Computed values

| formula | symmetry | theory | remark | energy of mixing from AgHF2 and LiHF2 in the R-3m structure [meV/atom] |
|---|---|---|---|---|
| AgLiH2F4 | P2/m | LAK | doubtful: it includes the strain energy of another functional's geometry | 19.66 |